Computed values

* Si2* → 2 Si* on Ru(0001): harmonic transition-state theory on RPBE//rev-vdW-DF2 (remark: an adsorbate's atoms are at most weakly bonded to each other) log10(kf/s⁻¹) at 200 °C 9.4, log10(kf/s⁻¹) at 300 °C 9.9, log10(kf/s⁻¹) at 400 °C 10.3
* dissociation of H from adsorbed SiH3OC(CH3)(CHC(CH3)(O)), leaving SiH2OC(CH3)(CHC(CH3)(O))* with H* also adsorbed, at Mo(110): harmonic transition-state theory on RPBE//rev-vdW-DF2 (remark: a lower, chelated state may have been missed; it probably has a faster way to split) log10(kf/s⁻¹) at 200 °C 13.0, log10(kf/s⁻¹) at 300 °C 13.1, log10(kf/s⁻¹) at 400 °C 13.1
* CH3F* → CH3* + F* on Rh(211): harmonic transition-state theory on RPBE//rev-vdW-DF2 log10(kf/s⁻¹) at 200 °C 0.0, log10(kf/s⁻¹) at 300 °C 2.0, log10(kf/s⁻¹) at 400 °C 3.4, log₁₀(k_−1/s⁻¹), reverse step, per site with θ = 1 for each reacting adsorbate, T = 300 °C -5.9, base-10 logarithm of the reactive sticking coefficient at 300 °C -13.2
* conversion of Ir(CH2CHCH2)2* + H* into Ir(CH2CHCH2)* + CH3CHCH2* on the Si-terminated IrSi(011) slab (bulk cell with b < a < c): harmonic transition-state theory on rev-vdW-DF2 (remark: this method missed its lab check on barriers; the saddle is only one stage's, and another may be higher; DFT didn't follow the whole path) log10 of the forward rate constant in s⁻¹ at 200 °C, per site at unit coverages 2.2, log10 of the forward rate constant in s⁻¹ at 300 °C, per site at unit coverages 4.4, log10 of the forward rate constant in s⁻¹ at 400 °C, per site at unit coverages 5.9, log₁₀(k_−1/s⁻¹), reverse step, per site with θ = 1 for each reacting adsorbate, T = 300 °C 0.3
* CH3CH(CH3)OH* → CH3C(CH3)OH* + H* on Ir(111): harmonic transition-state theory on optB88-vdW//rev-vdW-DF2 (remark: the same calculation in rev-vdW-DF2 missed its lab check on barriers) log10(kf/s⁻¹) at 200 °C 5.9, log10(kf/s⁻¹) at 300 °C 7.3, log10(kf/s⁻¹) at 400 °C 8.3, log₁₀(k_−1/s⁻¹), reverse step, per site with θ = 1 for each reacting adsorbate, T = 300 °C 6.3, base-10 logarithm of the reactive sticking coefficient at 300 °C -1.8